Crystal  Case  Method  Remark  Transition level above valence band of monolayer WSe2 (+1/0) [eV]
interstitial H defect in the near-interface region of an amorphous HfO2/monolayer WSe2 stack  within amorphous HfO2, 5.3 Å off interface 1, attached to 1 O in charge state q = +1, to 3 Hf in charge state q = -1  TASK  one site in one model; one charge is only metastable; its depth differs with its charge; the same calculation in HSE06 missed its lab check  3.18
vacant O site near the amorphous Al2O3/monolayer WSe2 interface  distance to interface 1 = 1.7 Å, in a-Al2O3, Al coordination number 3  HISS  one site in one model; one charge is only metastable; the same calculation in HSE06 missed its lab check  -0.06